Computed values

Al3Ga7Ag in P3m1 | r²SCAN | bare Drude plasma energy 5.98 eV | smallest eigenvalue of the unscreened plasma frequency tensor 5.18 eV | lowest plasmon energy 13.80 eV | −ε1/ε2 at 633 nm 1.2 | total solar absorptance of an opaque surface 16 % | visible light transmission (VLT) through a 10 nm film 9 %